We ran DFT (PBE) on F<sub>6</sub>NaNb in P4<sub>2</sub>nm, tetragonal and found that its formation energy from the elements is -3.12 eV per atom.
We ran DFT (PBEsol) on CuNiYb<sub>2</sub> in Amm2, orthorhombic and found that its αK_T (PBEsol, 300 K) is 2.20 MPa/K.